| Formula | Space group | Case | Method | Remark | Result |
|---|---|---|---|---|---|
| ring-C5 adsorbed on Ir(211) | - | ring-C5: a ring of bare carbon atoms | rev-vdW-DF2 | - | shortest bond from adsorbate C to surface Ir 1.93 Å; longest C-C bond length within the adsorbate 1.51 Å |
| low quartz (silicon(IV) oxide) | - | C replacing Si, charge +1, spin 1/2, about C1 symmetry, nucleus: C with 3 O at 1.27 to 1.28 Å, part of the defect, 2.48 Å from the atom with the most spin | DD-PBE0 on HSE06 geometries | - | isotropic ¹³C hyperfine coupling a 0.14 MHz; axial ¹³C hyperfine coupling b (A∥ = a + 2b) 1.09 MHz; net spin on the atom (in its Voronoi cell) -0.001 electrons |
| amorphous Al₂O₃ capped with amorphous ZrO₂ | - | O atom (bonded to 4 Al at 1.85 to 1.91 Å; 4.5 Å from the defect's centre; 3.5 Å into the amorphous Al2O3 from the interface) at an O vacancy (charge +2; 5.2 Å into the amorphous Al2O3 from the interface) in a stack | r2SCAN ΔSCF on HSE06 geometries | atoms' shifts narrowly missed their lab check; one small model of the interface; includes a wider rearrangement of the stack | core-level O 1s binding-energy shift (relative to the same atom without the defect) 1.92 eV |
| adlayer of ZrCp on Si-terminated ZrSi2(021) (axes c < a < b) | - | 1.53 nm² cell | r2SCAN+rVV10//rev-vdW-DF2 | not checked against measurements; at best metastable in rev-vdW-DF2; a forced packing, past saturation | mean formation energy per adsorbate (6.6 per nm², against Zr(s), CH4(g) and H2(g)) 5.57 eV |
| t-HfO₂ (100) slab in vacuum (P42/nmc, 8 cation layers) | - | indexed on a 3.6 × 3.6 × 5.2 Å cell, with 3 H2O taken up on each face per 37 Å² cell | r2SCAN+rVV10 | not checked against measurements; it may have no barrier to the lower form; only metastable | surface stress along the cell's 5.16 Å edge (positive if tensile) -0.39 N/m; surface stress perpendicular to the cell's 5.16 Å edge (positive if tensile) 2.71 N/m; magnitude of the shear surface stress along the cell's 5.16 Å edge 0.71 N/m |
| vacancy of Se beside a vacancy of Se across the layer in free-standing monolayer GeSe (puckered) | - | - | rev-vdW-DF2 | - | most stable charge with Fermi level in mid gap 0.00 e |
| GaMe3 adsorbed on bare monoclinic ZrO2(-111) | - | coverage 0.75 per nm², intact | RPA@PBEsol//r2SCAN+rVV10 | not checked against measurements | adsorption energy (negative if bound) -1.29 eV |
| Cl/GaAs(110) with 1.5 Cl atoms nm⁻² adsorbed on the originally clean surface | - | reaction HCl(g) → Cl(surface) + 1/2 H2(g), 1.35 nm² cell | RPBE//r2SCAN+rVV10 | r2SCAN+rVV10 missed its lab check on metals | mean reaction energy (from zero up to this coverage) -0.37 eV |
| Pt2Si | I4/mmm | interstitial N | PBEsol + defect scattering theory | not checked against measurements; another form has nearly the same energy | residual resistivity in the dilute limit (averaged over directions) 19.8 μΩ cm per at.% |
| gas-phase dissociation ZnEt2(OMe2)⁻ (in loosely held pieces) → ZnEt(OMe2)⁻ (as loosely held pieces) + C2H5 | - | - | ωB97M-V//ωB97X-D3(BJ) | not checked against measurements; more diffuse functions might bind the anion more; the ion is at best metastable; a dipole-bound anion wouldn't show in this basis | dissociation energy at 0 K 1.56 eV |
| diamond cubic elemental silicon | - | interstitial He atom, in the lowest form on its migration path | hybrid DFT (HSE06) | the same calculation in r2SCAN missed its lab check | isotropic principal value of the elastic dipole (positive if it expands the crystal) (charge 0) 2.5 eV |
| gas-phase dissociative ionization e⁻ + HfCl2(NMe2)2 → HfCl2(NMe2) + NMe2⁺ + 2 e⁻ | - | - | B2GP-PLYP-D3(BJ)//ωB97X-D3(BJ) | not checked against measurements; a ground state's spin is unsure; the ion is taken intact, though it has a lower isomer | thermochemical threshold energy at 0 K 13.06 eV |
| bare AlN(10-10) | - | etch step *NH2 + *NH → *N + NH3(g) (NH3 forming from NH2 and a neighbouring NH; once the site has reacted with 3 HCl), 0.93 nm² cell | transition-state theory on rev-vdW-DF2//r2SCAN+rVV10 | not checked against measurements; the initial surface may have a lower form; the products lie above the transition state | log10 of the rate constant of crossing the barrier in s⁻¹ (25 °C) -34.2; log10 of the rate constant of crossing the barrier in s⁻¹ (250 °C) -13.6; log10 of the rate constant of crossing the barrier in s⁻¹ (600 °C) -2.6 |
| monoclinic gallium sesquioxide | - | As replacing O, on the O site with 4 Ga neighbours at a mean 2.01 Å, net spin 1 μB at charge +4 and 0 μB at charge +3 | DFT (r2SCAN) | it has rearranged away from the named sites; one charge is never the lowest (negative U); an unsure charge correction; one vibration describes it poorly; such barriers missed their lab check, and real ones can be far lower | classical capture barrier from the configuration-coordinate curves (electron capture at charge +4) 0.22 eV; Marcus capture barrier (electron capture at charge +4) 0.06 eV |
| non-crystalline Al₂O₃ with 7.2 surface OH groups per square nanometer | - | reaction [C4H9O3P]H* + Mo(NtBu)2(NMe2)2 → [C4H9O3P]Mo(NtBu)2(NMe2)* + HNMe2 (Mo(NtBu)2(NMe2)2 = bis(tert-butylimido)bis(dimethylamido)molybdenum) at a full inhibitor layer of butylphosphonic acid (bound by BuPO3H2 + OH* → PC4H10O3* + H2O; 5.4 per nm²), 1.11 nm² cell | optB88-vdW//r2SCAN+rVV10 | not checked against measurements; crowded by its periodic images; one patch of a glass that a learned potential made; the reference layer relaxed to a lower form; the slab has a lower form | activation barrier (from the adsorbed state) 1.14 eV |
| Mn at the Σ17 (410)[001] symmetric tilt grain boundary in fcc Cu | - | substituting for Cu, 1.26 solute atoms per nm² | r2SCAN + Landauer transport | this method missed its lab check on pure metals' clean boundaries; the functionals differ widely on the added resistance; what a magnetic solute adds depends strongly on the functional; may not be converged | specific resistance of one spin channel alone (spin up) 0.257 fΩ m²; specific resistance of one spin channel alone (spin down) 0.325 fΩ m² |
| non-crystalline In-Zn oxide of metal composition In:Zn = 2:1 | - | In atom (with a share of the trapped electrons; neighbours O at 2.09, 2.20 and 2.33 Å; nearest metal In at 3.11 Å; 2.05 Å from the defect) at an O vacancy holding one H (charge -1; as H on metal; the missing O was bonded to 3 In; nearest metals In at 2.0 Å, In at 2.0 Å, In at 2.2 Å, In at 3.3 Å and In at 3.8 Å) | HSE06 on r2SCAN geometries | such values missed their lab check, which had only other elements; a learned potential made the glass; the structure isn't a minimum in HSE06; it may ionize in a larger cell; metals trap two of the electrons, and in HSE06 such forms are almost never as stable as charge +1; includes a lasting rearrangement of the glass | quadrupole coupling C_Q of ¹¹⁵In -376 MHz; field-gradient asymmetry η 0.39 |
| a-Si₃N₄ with 4.3 NH₂/nm² and 4.3 NH/nm² | - | RuO4 adsorbed on a full inhibitor layer of octylphosphonic acid (bound by OctPO3H2 + NH2* → PC8H18O3* + NH3; 4.3 per nm²), less one molecule per cell,, 1.16 nm² cell, gas at 10 Pa | transition-state theory on optB88-vdW//r2SCAN+rVV10 | not checked against measurements; one patch of a glass that a learned potential made; the reference layer relaxed to a lower form; the slab has a lower form; with estimated vibrations | log10 of the equilibrium fractional coverage by the intact molecule, ignoring reactions (250 °C) -7.8 |
| BaAs₃ | C2/m | r2SCAN structure, axes c < b < a | r2SCAN + Boltzmann transport with a constant relaxation time | this method missed its lab check on Hall coefficients for a constant mean free path; without dispersion, so weakly bound layers or chains may lie too far apart; its Fermi surface is small, so slight doping could change this greatly; it has a gap, or nearly one, in some functional, so may be no metal; so anisotropic that a polycrystal's value can lie far from the mean | ordinary weak-field Hall coefficient at 295 K (negative if electron-like) (averaged over directions) -368 ×10⁻¹⁰ m³/C |
| adsorbed BHOH on W(110) | - | - | r2SCAN+rVV10//rev-vdW-DF2 | the same calculation in rev-vdW-DF2 missed its lab check | formation energy (against BH3(g), H2O(g) and H2(g)) -3.41 eV |
| elemental rhodium | Fm3̄m | in tension along [100], other stresses relaxed | DFT (PBEsol) | past the first instability in r2SCAN | true tensile stress (at 27.5% tensile strain) 39.9 GPa; true tensile stress (at 30% tensile strain) 40.3 GPa; true tensile stress (at 32.5% tensile strain) 40.3 GPa; true tensile stress (at 35% tensile strain) 39.9 GPa; true tensile stress (at 37.5% tensile strain) 39.3 GPa |
| gas-phase dissociative ionization e⁻ + GaH2(NEt2) → GaH2 + NEt2⁺ (rearranged) + 2 e⁻ | - | - | CCSD(T)//ωB97X-D3(BJ) | not checked against measurements | thermochemical threshold energy at 0 K 8.65 eV |
| loss of one I atom from adsorbed SiI₄ to the surface, forming SiI₃* and I*, on Si-terminated NiSi₂(111) | - | - | harmonic transition-state theory on rev-vdW-DF2 | this method missed its lab check on barriers | log10 of the backward rate constant in s⁻¹ (300 °C, per site at unit coverages) 2.1; log10 of the reaction probability per collision from the gas (300 °C) 0.0 |
| WC-type tantalum(III) nitride | - | B replacing N | DFT (PBEsol) | not checked against measurements | lowest principal value of the elastic dipole (positive if it expands the crystal) 5.0 eV; middle principal value of the elastic dipole (positive if it expands the crystal) 8.5 eV; highest principal value of the elastic dipole (positive if it expands the crystal) 8.5 eV |